LDA run on ZrGeSb (space group P4/nmm, no. 129), in the unit cell of TiGeSb finished: density of states within about 0.2 eV of the Fermi level = 0.290 states/eV per atom
PBE run on MoNbSi (space group P3m1, no. 156), in the unit cell of TaNbSi finished: density of states within about 0.2 eV of the Fermi level = 0.657 states/eV per atom, mean Fermi velocity = 5.536 10⁵ m/s
r2SCAN run on rock-salt NbC (space group Fm-3m, no. 225), at p = 7.5 GPa finished: density of states within about 0.2 eV of the Fermi level = 0.344 states/eV per atom, mean Fermi velocity = 8.592 10⁵ m/s, Drude plasma energy (mean over directions) = 7.797 eV, resistivity times mean free path, ρλ (mean over directions) = 7.047 10⁻¹⁶ Ω m²
PBEsol run on B19 WIr, biaxial ε_∥ = -0.75%, (001) plane finished: density of states within about 0.2 eV of the Fermi level = 0.609 states/eV per atom, mean Fermi velocity = 5.851 10⁵ m/s, Drude plasma energy (mean over directions) = 6.766 eV, resistivity times mean free path, ρλ (mean over directions) = 7.234 10⁻¹⁶ Ω m², energy relative to the unstrained cell = 4.006 meV/atom, mean in-plane stress, positive in tension = -5.862 GPa
revTPSS run on MgAgSb (space group F-43m) finished: density of states within about 0.2 eV of the Fermi level = 0.161 states/eV per atom, mean Fermi velocity = 7.117 10⁵ m/s
PBEsol run on rock-salt ScS (space group Fm-3m, no. 225) finished: density of states within about 0.2 eV of the Fermi level = 0.505 states/eV per atom, mean Fermi velocity = 7.534 10⁵ m/s, Drude plasma energy (mean over directions) = 6.809 eV, resistivity times mean free path, ρλ (mean over directions) = 8.456 10⁻¹⁶ Ω m²
PBEsol run on ZrMoNb2N4 (space group P-6m2, no. 187) finished: density of states within about 0.2 eV of the Fermi level = 0.382 states/eV per atom, shear modulus (Hill average) = 168.9 GPa, Young's modulus (Hill average) = 431.6 GPa, elastic constant C11 = 572.4 GPa, elastic constant C12 = 201.9 GPa, elastic constant C13 = 188.0 GPa
SCAN run on B2 PdCu (space group Pm-3m) (remark: doubtful) finished: density of states within about 0.2 eV of the Fermi level = 0.604 states/eV per atom
rev-vdW-DF2 run on InCu (space group P4/nmm, no. 129), in the unit cell of TiCu finished: density of states within about 0.2 eV of the Fermi level = 0.295 states/eV per atom, mean Fermi velocity = 10.00 10⁵ m/s
PBEsol run on MoTaW2 (space group P4/mmm, no. 123), in the unit cell of TiTaW2 finished: density of states within about 0.2 eV of the Fermi level = 0.379 states/eV per atom, mean Fermi velocity = 7.856 10⁵ m/s, Drude plasma energy (mean over directions) = 6.961 eV, Drude plasma energy (in the basal plane) = 6.916 eV, Drude plasma energy (along c) = 7.049 eV, resistivity times mean free path, ρλ (mean over directions) = 9.911 10⁻¹⁶ Ω m²
RPBE run on BaMg4 (space group I4/mmm, no. 139) finished: density of states within about 0.2 eV of the Fermi level = 0.842 states/eV per atom, elastic constant C11 = 21.62 GPa, elastic constant C12 = 21.87 GPa, elastic constant C13 = 20.91 GPa, elastic constant C33 = 33.05 GPa, elastic constant C44 = 13.88 GPa
r2SCAN run on W2RhAl5 (space group P4/mmm, no. 123) finished: density of states within about 0.2 eV of the Fermi level = 0.590 states/eV per atom, shear modulus (Hill average) = 83.32 GPa, Young's modulus (Hill average) = 216.1 GPa, elastic constant C11 = 256.1 GPa, elastic constant C12 = 169.7 GPa, elastic constant C13 = 113.5 GPa
r2SCAN run on alpha-Sn, biaxial ε_∥ = -1%, (001) plane finished: density of states within about 0.2 eV of the Fermi level = 0.028 states/eV per atom, energy relative to the unstrained cell = 1.556 meV/atom, mean in-plane stress, positive in tension = -0.464 GPa
WC run on SnP3 (space group R-3m, no. 166) finished: density of states within about 0.2 eV of the Fermi level = 0.233 states/eV per atom
LDA (VWN) run on Ti2CGe MAX phase, uniaxial strain ∥ [0001]: +1.5%, transverse dimensions constant finished: density of states within about 0.2 eV of the Fermi level = 0.402 states/eV per atom
PBEsol run on HfAl3 (space group I4/mmm, no. 139), in the unit cell of TiAl3 finished: density of states within about 0.2 eV of the Fermi level = 0.308 states/eV per atom, mean Fermi velocity = 6.403 10⁵ m/s, Drude plasma energy (mean over directions) = 4.947 eV, Drude plasma energy (in the basal plane) = 5.035 eV, Drude plasma energy (along c) = 4.767 eV, resistivity times mean free path, ρλ (mean over directions) = 14.44 10⁻¹⁶ Ω m²
SCAN run on ZrHfC2 (space group P4/mmm), on the lattice of ZrTaC2 finished: density of states within about 0.2 eV of the Fermi level = 0.118 states/eV per atom
PBE run on fluorite-type LuH2 finished: density of states within about 0.2 eV of the Fermi level = 0.193 states/eV per atom, mean Fermi velocity = 7.218 10⁵ m/s, shear modulus (Hill average) = 61.95 GPa, Young's modulus (Hill average) = 152.5 GPa, elastic constant C11 = 153.0 GPa, elastic constant C12 = 65.26 GPa
rev-vdW-DF2 run on D022 TaAl3 (space group I4/mmm, no. 139), at p = 9 GPa finished: density of states within about 0.2 eV of the Fermi level = 0.139 states/eV per atom
LDA run on WGeC2 (space group P3m1, no. 156) finished: density of states within about 0.2 eV of the Fermi level = 0.223 states/eV per atom, mean Fermi velocity = 5.291 10⁵ m/s
PBE run on Ti2CN (space group R3m, no. 160) finished: density of states within about 0.2 eV of the Fermi level = 0.423 states/eV per atom, mean Fermi velocity = 3.918 10⁵ m/s
PBE run on beta-brass (CuZn) finished: density of states within about 0.2 eV of the Fermi level = 0.243 states/eV per atom, mean Fermi velocity = 12.93 10⁵ m/s
WC run on Li2CuSn (space group F-43m) finished: density of states within about 0.2 eV of the Fermi level = 0.255 states/eV per atom, mean Fermi velocity = 10.02 10⁵ m/s
r2SCAN run on GaIn2 (space group Fm-3m, no. 225) finished: density of states within about 0.2 eV of the Fermi level = 0.494 states/eV per atom, Drude plasma energy (mean over directions) = 8.620 eV, resistivity times mean free path, ρλ (mean over directions) = 8.616 10⁻¹⁶ Ω m²